DFT results

amorphous ternary oxide containing indium and gallium in a mole ratio of 1 to 5, Ga atom (bonded to 4 O; 3.64 Å from the defect) at an O vacancy holding one H (charge +1; as H on metal; the missing O was bonded to 3 Ga; nearest metals Ga at 1.8 Å, Ga at 1.9 Å, Ga at 2.2 Å, Ga at 3.6 Å and Ga at 3.8 Å) / LAK on r2SCAN geometries (remark: such values missed their lab check; a learned potential made the glass) / gallium-71 quadrupolar coupling C_Q -20.2 MHz
amorphous In-Ga-Zn-O (In:Ga:Zn = 2:3:1), Ga atom (bonded to 5 O; to 4 O without the defect; 3.92 Å from the defect) at interstitial H (charge -1; as a hydroxyl; nearest metals Zn at 2.3 Å, Zn at 2.4 Å, In at 2.6 Å, Ga at 2.6 Å and Ga at 2.7 Å) / HSE06 on r2SCAN geometries (remark: such values missed their lab check; a learned potential made the glass; metals trap two of the electrons, and in HSE06 such forms are almost never as stable as charge +1; includes a lasting rearrangement of the glass; the sign means little, as η is near 1) / gallium-71 quadrupolar coupling C_Q -16.3 MHz